crystal, space group, case, method, remark, smallest-magnitude principal component of A(⁸⁹Y) [MHz], ⁸⁹Y principal hyperfine coupling constant (intermediate in magnitude) [MHz], ⁸⁹Y principal hyperfine coupling constant (largest in magnitude) [MHz]
HfZrO4, "Pc, #7", "interstitial H next to an Y-on-Hf substitution, polar orthorhombic phase, Hf and Zr in alternate (001) planes, charge +1, spin 1/2, about C1 symmetry, nucleus: Y with 8 O at 2.14 to 3.06 Å and 1 H at 2.74 Å, part of the defect, 2.38 Å from the atom with the most spin", HSE06 hybrid DFT, the isotropic part lacks core polarization, -0.21, 1.51, 1.58
anatase TiO2, -, "Y-on-Ti substitution next to a F-on-O substitution, charge +1, spin 1/2, about C2v symmetry, nucleus: Y with 5 O at 2.14 to 2.33 Å and 1 F at 2.22 Å, part of the defect, 2.33 Å from the atom with the most spin", HSE06 hybrid DFT, "a lower, rearranged state exists; the isotropic part lacks core polarization", 4.21, 5.37, 5.80